Simulation summary

| Formula | Case | Theory | Remark | Ru–H bond length [angstrom] | min. Ru-Ru bond distance [angstrom] | Longest Ru–Ru bond length [angstrom] | Ruthenium–carbon bond distance to the adsorbate [angstrom] |
|---|---|---|---|---|---|---|---|
| clean Ru(0001) | surface Ru atom (bonded to H and 9 Ru, and to C of the adsorbate; 0.1 Å above the adsorbate-free surface's top heavy atom; one of 3 alike) beside reacted Mo(C6H6)2 (split into C12H10Mo (on Ru) and 2 × H (on Ru)), 0.99 nm⁻² coverage | r²SCAN+rVV10 | other products may be lower | 1.82 | 2.62 | 2.77 | 2.08 |